{"compound": "CaMn2I6", "space_group": "C2/m, monoclinic", "method": "r2SCAN+rVV10", "total magnetic moment per cell [μB]": 30, "largest single-site spin moment (m_max) [μB]": 4.647}
{"compound": "NaICl2", "space_group": "R-3m, rhombohedral", "system": "neutral vacant Cl site, 28-atom host supercell", "method": "WC", "remark": "doubtful: the moment doesn't fit the electron count, so bands are partly filled on this k-mesh", "total magnetic moment per cell [μB]": 0.611, "largest single-site spin moment (m_max) [μB]": 0.082}
{"compound": "CaInClBr2", "space_group": "Cmcm, orthorhombic", "system": "neutral vacant Cl site, 30-atom host supercell", "method": "rVV10", "total magnetic moment per cell [μB]": 1, "largest single-site spin moment (m_max) [μB]": 0.141}
{"compound": "ZrSiO4", "space_group": "I41/amd", "system": "H substituting for O, 1 in 24", "method": "DFT (PBEsol)", "total magnetic moment per cell [μB]": 1, "largest single-site spin moment (m_max) [μB]": 0.195}
{"compound": "O1-nickel dioxide", "space_group": "P-3m1, trigonal", "system": "Te-for-Ni substitution, 1-in-9 replacement", "method": "PBEsol+SOC", "remark": "doubtful: the moment doesn't fit the electron count, so bands are partly filled on this k-mesh", "total magnetic moment per cell [μB]": 0.821, "largest single-site spin moment (m_max) [μB]": 0.086, "maximum magnitude of the site-projected orbital moment [μB]": 0.005}
{"compound": "β1-potassium hexafluorouranate(IV)", "system": "Ca-for-K substitution, with 16.7% calcium", "method": "DFT (PBEsol)", "total magnetic moment per cell [μB]": 7, "largest single-site spin moment (m_max) [μB]": 1.929}
{"compound": "IGZO", "space_group": "R3m, rhombohedral", "system": "Au-for-Zn substitution, 1-in-4 replacement", "method": "r2SCAN meta-GGA", "total magnetic moment per cell [μB]": 1, "largest single-site spin moment (m_max) [μB]": 0.478}
{"compound": "FePt2Ni", "space_group": "P4/mmm, tetragonal", "system": "Cd-for-Ni substitution, 1-in-8 replacement", "method": "r2SCAN meta-GGA", "remark": "doubtful", "total magnetic moment per cell [μB]": 40.21}
{"compound": "YSc3In2N6", "space_group": "Amm2", "system": "neutral N vacancy (next to 1 In and 5 Sc), 24-atom cell", "method": "r2SCAN meta-GGA", "remark": "doubtful", "total magnetic moment per cell [μB]": 0.292, "largest single-site spin moment (m_max) [μB]": 0.051}
{"compound": "NaSr3RuO6", "space_group": "R-3c, rhombohedral", "system": "neutral vacant Na site, 44-atom host supercell", "method": "DFT (PBEsol)", "remark": "not the ground state; doubtful: two programs disagree under PBEsol", "total magnetic moment per cell [μB]": 11}
{"compound": "ordered Cd0.8Hg0.2Se0.4Te0.6", "space_group": "Cm, monoclinic", "system": "As-for-Te substitution (site 2 of 3), 1-in-9 replacement", "method": "CAM-B3LYP", "remark": "doubtful", "total magnetic moment per cell [μB]": 0.000, "largest single-site spin moment (m_max) [μB]": 0.000}
{"compound": "Cd5HgSSe5", "space_group": "R3, rhombohedral", "system": "neutral H interstitial defect, 24-atom host supercell", "method": "SCAN+rVV10", "remark": "doubtful: the moment doesn't fit the electron count, so bands are partly filled on this k-mesh", "total magnetic moment per cell [μB]": 0.778, "largest single-site spin moment (m_max) [μB]": 0.182}